DFT results

Within r²SCAN+rVV10, a single Mn adatom at a B step (with a triangular microfacet) of Cu(111) is found to have a total-energy difference, adatom at the base of the step minus adatom on the terrace of -0.699 eV.

one adsorbed Rh atom at a B-type step (triangular microfacet) of Rh(111) with an alternating Rh–Zn step edge was studied in DFT-PBEsol (remark: the adatom is metastable, as it's lower once it enters or rearranges the surface; the added element's arrangement is assumed), where its total-energy difference, adatom at the base of the step minus adatom on the terrace equals -0.934 eV.

Within DFT-PBEsol, a lone iridium adatom at an A step on Ir(111) whose edge has tantalum in every second site (remark: the added element's arrangement is assumed) is found to have a total-energy difference, adatom at the base of the step minus adatom on the terrace of -1.920 eV.